Computed values

clean GaN(10-10) surface, ordered monolayer of the alcohol C10H5F17O (R-OH → RO* + H*, R = 1H,1H,2H,2H-perfluorodecyl, H* on a surface anion), 3.04 molecules per nm², 1 per cell
functional: BEEF-vdW on rev-vdW-DF2 geometries
remark: not checked against measurements
ΔE_rxn per molecule (vs uncoated surface + gas, negative if favourable): -3.18 eV